Calculated properties

1. RuOF (space group P42/m): r2SCAN mean Bader charge (Ru) 1.61 e, mean Bader charge (O) -0.91 e, mean Bader charge (F) -0.70 e
2. Pt12Ga3Si (space group P4/mmm): r2SCAN mean Bader charge (Pt) -0.33 e, mean Bader charge (Ga) 0.98 e, mean Bader charge (Si) 1.03 e
3. rhombohedral Mg4Au3As (space group #166): r2SCAN mean Bader charge (Mg) 1.62 e, mean Bader charge (Au) -1.58 e, mean Bader charge (As) -1.75 e
4. Ti4PdN2 (space group Cmcm): r2SCAN mean Bader charge (Ti) 1.43 e, mean Bader charge (Pd) -1.91 e, mean Bader charge (N) -1.90 e